Task: estimate the hybrid DFT (HSE06) result for Y replacing Hf neighboring an interstitial H atom in m-HfO2 (charge +1, spin 1/2, about C1 symmetry, nucleus: O with 3 Hf at 2.06 to 2.16 Å, 2.64 Å from the atom with the most spin).
Answer: N_p↑ − N_p↓ in the atom's PAW sphere 0.075 electrons